isolated S⁰–K⁰ atom pair, lowest electronic state found, relative to the separate atoms by scalar-relativistic Hartree-Fock (remark: not checked against measurements) => interaction energy (1 Å apart) 88.15 eV, interaction energy (1.1 Å apart) 57.36 eV, interaction energy (1.2 Å apart) 38.13 eV, interaction energy (1.3 Å apart) 26.10 eV, interaction energy (1.4 Å apart) 18.51 eV, interaction energy (1.5 Å apart) 13.61 eV
amorphous In2O3, O atom (bonded to 4 In; 3.31 Å from the defect) at interstitial H (charge -1; as a hydroxyl; nearest metals In at 2.3 Å, In at 2.6 Å, In at 2.7 Å, In at 2.8 Å and In at 3.0 Å) by DFT (r2SCAN) (remark: such values missed their lab check; a learned potential made the glass; it may ionize in a larger cell; metals trap two of the electrons, and in HSE06 such forms are almost never as stable as charge +1; includes a lasting rearrangement of the glass) => quadrupole coupling C_Q of ¹⁷O -1.24 MHz, field-gradient asymmetry η 0.61
2-atom Mo cluster on hydroxylated monoclinic HfO2(-111), with 2.3 terminal OH and 2.3 bridging OH per nm², unreacted with the surface by rev-vdW-DF2 (remark: the same calculation in r2SCAN+rVV10 missed its lab check) => energy of the heaped or upright form less the flat-lying form 1.26 eV
F-atom loss on electron ionization of gaseous CF3CF2CHF2 (products: CHF2CFCF3⁺ + F + 2 e⁻), parent molecule: 1,1,1,2,2,3,3-heptafluoropropane by ωB97M-V//ωB97X-D3(BJ) => thermochemical threshold energy at 0 K 14.63 eV